Simulation summary

Compound & Symmetry & Case & Functional & Remark & Result \\
\hline
c-elemental silicon & - & Cu–Ge complex (Cu$_\text{i}$–Ge$_\text{Si}$), net spin 0 μB at charge +1 and 1 μB at charge 0 & DD-r²SCAN & such values missed their lab check & relaxation energy (charge +1, from the geometry of charge 0) 0.01 eV; Huang Rhys factor (charge +1, from the geometry of charge 0) 0.28; effective phonon energy (charge +1, along the +1/0 configuration coordinate) 35 meV; relaxation energy (charge 0, from the geometry of charge +1) 0.01 eV; Huang Rhys factor (charge 0, from the geometry of charge +1) 0.27; effective phonon energy (charge 0, along the +1/0 configuration coordinate) 34 meV \\
4H-carborundum & - & Cl–C complex (Cl$_\text{C}$–C$_\text{Si}$), on the hexagonal site of C and the quasi-cubic site of Si, net spin 0 μB at charge +1 and 1 μB at charge 0 & DFT-HSE06 & depends on the cell's size; such values missed their lab check & relaxation energy (charge +1, from the geometry of charge 0) 0.71 eV; Huang Rhys factor (charge +1, from the geometry of charge 0) 13; effective phonon energy (charge +1, along the +1/0 configuration coordinate) 51 meV; relaxation energy (charge 0, from the geometry of charge +1) 0.50 eV; Huang Rhys factor (charge 0, from the geometry of charge +1) 9.7; effective phonon energy (charge 0, along the +1/0 configuration coordinate) 46 meV \\
2H-aluminium nitride & - & N self-interstitial (N$_\text{i}$), net spin 2 μB at charge +1 and 1 μB at charge 0 & HISS & such values missed their lab check & relaxation energy (charge +1, from the geometry of charge 0) 1.44 eV; Huang Rhys factor (charge +1, from the geometry of charge 0) 28; effective phonon energy (charge +1, along the +1/0 configuration coordinate) 48 meV; relaxation energy (charge 0, from the geometry of charge +1) 1.28 eV; Huang Rhys factor (charge 0, from the geometry of charge +1) 22; effective phonon energy (charge 0, along the +1/0 configuration coordinate) 55 meV \\
monoclinic zirconium(IV) oxide & P2$_1$/c, No. 14 & Nb on the Zr site (Nb$_\text{Zr}$), net spin 1 μB at charge 0 and 2 μB at charge -1 & HISS & such values missed their lab check & relaxation energy (charge 0, from the geometry of charge -1) 1.00 eV; Huang Rhys factor (charge 0, from the geometry of charge -1) 15; effective phonon energy (charge 0, along the 0/-1 configuration coordinate) 59 meV; relaxation energy (charge -1, from the geometry of charge 0) 0.98 eV; Huang Rhys factor (charge -1, from the geometry of charge 0) 16; effective phonon energy (charge -1, along the 0/-1 configuration coordinate) 57 meV \\
β-gallium sesquioxide & C2/m, No. 12 & Se on the O site (Se$_\text{O}$), on the O site with 4 Ga neighbours at a mean 2.01 Å, net spin 0 μB at charge +6 and 1 μB at charge +5 & DFT-r2SCAN & it has rearranged away from the named sites; one charge is never the lowest (negative U); an unsure charge correction; from an extrapolated curve; such values missed their lab check & relaxation energy (charge +5, from the geometry of charge +6) 1.94 eV; Huang Rhys factor (charge +5, from the geometry of charge +6) 57 \\
B4 zinc monoxide & - & vacancy–Mg complex (V$_\text{O}$–Mg$_\text{Zn}$), net spin 0 μB at charge +2 and 1 μB at charge +1 & DFT-r2SCAN & one charge is never the lowest (negative U); the pair isn't bound at some charges; such values missed their lab check & relaxation energy (charge +2, from the geometry of charge +1) 1.20 eV; Huang Rhys factor (charge +2, from the geometry of charge +1) 63; effective phonon energy (charge +2, along the +2/+1 configuration coordinate) 17 meV; effective phonon energy (charge +1, along the +2/+1 configuration coordinate) 14 meV \\
β-trisilicon tetranitride & - & vacancy–Ti complex (V$_\text{N}$–Ti$_\text{Si}$), on the N site with 3 Si neighbours at a mean 1.73 Å, net spin 0 μB at charge +1 and 1 μB at charge 0 & DD-r²SCAN & such values missed their lab check & relaxation energy (charge +1, from the geometry of charge 0) 0.82 eV; Huang Rhys factor (charge +1, from the geometry of charge 0) 14; effective phonon energy (charge +1, along the +1/0 configuration coordinate) 50 meV; relaxation energy (charge 0, from the geometry of charge +1) 0.82 eV; Huang Rhys factor (charge 0, from the geometry of charge +1) 14; effective phonon energy (charge 0, along the +1/0 configuration coordinate) 51 meV \\
quartz (silicon(IV) oxide) & P3$_2$21, No. 154 & vacancy–C complex (V$_\text{O}$–C$_\text{Si}$), net spin 0 μB at charge -2 and 1 μB at charge -3, in a metastable form at charge -2 & DD-r²SCAN & it has rearranged away from the named sites; an unsure charge correction; from an extrapolated curve; such values missed their lab check & relaxation energy (charge -3, from the geometry of charge -2) 4.67 eV \\
rutile (titanium(IV) oxide) & - & Pd on the Ti site (Pd$_\text{Ti}$), net spin 2 μB at charge +2 and 1 μB at charge +1 & DFT-HSE06 & the same atoms are lower as another defect; depends on the cell's size; from an extrapolated curve; such values missed their lab check & relaxation energy (charge +2, from the geometry of charge +1) 0.98 eV; Huang Rhys factor (charge +2, from the geometry of charge +1) 36 \\
hafnium zirconate & Pc, No. 7 & Zn on the Hf site (Zn$_\text{Hf}$), net spin 0 μB at charge 0 and 1 μB at charge -1 & HISS & a lower electronic state was found; one charge is never the lowest (negative U); such values missed their lab check & relaxation energy (charge 0, from the geometry of charge -1) 3.68 eV \\
cubic scandium sesquioxide & - & H at an interstitial site (H$_\text{i}$), net spin 0 μB at charge +1 and 1 μB at charge 0 & DD-r²SCAN & one charge is never the lowest (negative U); such values missed their lab check & relaxation energy (charge +1, from the geometry of charge 0) 5.28 eV \\
wurtzite beryllium monoxide & - & B on the Be site (B$_\text{Be}$), net spin 0 μB at charge -3 and 1 μB at charge -4, in a metastable form at charge -4 & DFT-HSE06 & the same atoms are lower as another defect; an unsure charge correction; such values missed their lab check & relaxation energy (charge -3, from the geometry of charge -4) 2.22 eV; relaxation energy (charge -4, from the geometry of charge -3) 1.90 eV \\
ZB gallium monoarsenide & - & O on the As site (O$_\text{As}$), net spin 0 μB at charge +1 and 1 μB at charge 0 & HISS & one charge is never the lowest (negative U); such values missed their lab check & relaxation energy (charge +1, from the geometry of charge 0) 0.52 eV; Huang Rhys factor (charge +1, from the geometry of charge 0) 34; effective phonon energy (charge +1, along the +1/0 configuration coordinate) 15 meV; relaxation energy (charge 0, from the geometry of charge +1) 0.35 eV; Huang Rhys factor (charge 0, from the geometry of charge +1) 23; effective phonon energy (charge 0, along the +1/0 configuration coordinate) 15 meV \\
monoclinic hafnium(IV) oxide & - & Li–Sr complex (Li$_\text{i}$–Sr$_\text{Hf}$), net spin 0 μB at charge +1 and 1 μB at charge 0 & HISS & one charge is never the lowest (negative U); from an extrapolated curve; such values missed their lab check & relaxation energy (charge +1, from the geometry of charge 0) 3.38 eV \\
zincblende SiGe & - & vacancy–P complex (V$_\text{Ge}$–P$_\text{Ge}$), an ordered alloy, net spin 1 μB at charge 0 and 0 μB at charge -1 & DFT-r2SCAN & the same atoms are lower as another defect; it has rearranged away from the named sites; a lower electronic state was found; from an extrapolated curve; such values missed their lab check & relaxation energy (charge 0, from the geometry of charge -1) 0.22 eV \\
alpha-aluminum(III) oxide & R-3c, No. 167 & vacancy–Ge complex (V$_\text{O}$–Ge$_\text{Al}$), net spin 0 μB at charge -1 and 1 μB at charge -2 & DFT-r2SCAN & a lower electronic state was found; such values missed their lab check & relaxation energy (charge -1, from the geometry of charge -2) 1.59 eV; relaxation energy (charge -2, from the geometry of charge -1) 2.11 eV \\
MgO & Fm-3m & vanadium (V, which isn't a vacancy) on Mg's site, net spin 0 μB at charge +3 and 1 μB at charge +2 & HISS & such values missed their lab check & relaxation energy (charge +3, from the geometry of charge +2) 1.19 eV; Huang Rhys factor (charge +3, from the geometry of charge +2) 15; effective phonon energy (charge +3, along the +3/+2 configuration coordinate) 74 meV; relaxation energy (charge +2, from the geometry of charge +3) 1.23 eV; Huang Rhys factor (charge +2, from the geometry of charge +3) 16; effective phonon energy (charge +2, along the +3/+2 configuration coordinate) 72 meV \\
fluorite calcium difluoride & - & Na on the Ca site (Na$_\text{Ca}$), net spin 2 μB at charge +1 and 1 μB at charge 0 & DFT-HSE06 & from an extrapolated curve; such values missed their lab check & relaxation energy (charge +1, from the geometry of charge 0) 2.74 eV; Huang Rhys factor (charge +1, from the geometry of charge 0) 63 \\
wurtzite GaN & P63mc & Fe on Ga's site next to a vacancy of N, net spin 5 μB at charge +1 and 4 μB at charge 0 & HISS & such values missed their lab check & relaxation energy (charge +1, from the geometry of charge 0) 0.56 eV; Huang Rhys factor (charge +1, from the geometry of charge 0) 12; effective phonon energy (charge +1, along the +1/0 configuration coordinate) 40 meV; relaxation energy (charge 0, from the geometry of charge +1) 0.56 eV; Huang Rhys factor (charge 0, from the geometry of charge +1) 13; effective phonon energy (charge 0, along the +1/0 configuration coordinate) 38 meV \\
bixbyite diindium trioxide & - & As on the O site (As$_\text{O}$), net spin 0 μB at charge +5 and 1 μB at charge +4, in a metastable form at charge +5 & HISS & it has rearranged away from the named sites; one charge is never the lowest (negative U); an unsure charge correction; from an extrapolated curve; such values missed their lab check & relaxation energy (charge +4, from the geometry of charge +5) 2.81 eV \\
disilicon dinitride oxide & Cmc2$_1$, No. 36 & P on the Si site (P$_\text{Si}$), net spin 0 μB at charge +1 and 1 μB at charge 0 & DFT-r2SCAN & one charge is never the lowest (negative U); such values missed their lab check & relaxation energy (charge +1, from the geometry of charge 0) 2.74 eV; Huang Rhys factor (charge +1, from the geometry of charge 0) 52; effective phonon energy (charge +1, along the +1/0 configuration coordinate) 50 meV; effective phonon energy (charge 0, along the +1/0 configuration coordinate) 48 meV; emission width at 0 K (hole capture at charge 0) 0.83 eV \\
carbon & Fd-3m, No. 227 & B-vacancy complex (V$_\text{C}$–B$_\text{C}$), net spin 2 μB at charge -1 and 1 μB at charge -2 & HISS & the pair isn't bound at some charges; such values missed their lab check & relaxation energy (charge -1, from the geometry of charge -2) 0.20 eV; Huang Rhys factor (charge -1, from the geometry of charge -2) 2.9; effective phonon energy (charge -1, along the -1/-2 configuration coordinate) 69 meV; relaxation energy (charge -2, from the geometry of charge -1) 0.18 eV; Huang Rhys factor (charge -2, from the geometry of charge -1) 2.8; effective phonon energy (charge -2, along the -1/-2 configuration coordinate) 65 meV \\
rhombohedral lanthanum aluminium oxide & - & Co on the Al site (Co$_\text{Al}$), net spin 0 μB at charge 0 and 1 μB at charge -1, in a metastable form at charge -1 & DD-r²SCAN & a lower electronic state was found; such values missed their lab check & relaxation energy (charge 0, from the geometry of charge -1) 1.40 eV; Huang Rhys factor (charge 0, from the geometry of charge -1) 24; effective phonon energy (charge 0, along the 0/-1 configuration coordinate) 53 meV; relaxation energy (charge -1, from the geometry of charge 0) 1.46 eV; Huang Rhys factor (charge -1, from the geometry of charge 0) 26; effective phonon energy (charge -1, along the 0/-1 configuration coordinate) 53 meV \\
rutile tin(IV) oxide & P4$_2$/mnm, No. 136 & S on the O site (S$_\text{O}$), net spin 1 μB at charge +5 and 0 μB at charge +4 & DFT-r2SCAN & one charge is never the lowest (negative U); the same atoms are lower as another defect; it has rearranged away from the named sites; an unsure charge correction; one charge would lose its carrier to a band; from an extrapolated curve; such values missed their lab check & relaxation energy (charge +5, from the geometry of charge +4) 1.24 eV; Huang Rhys factor (charge +5, from the geometry of charge +4) 59 \\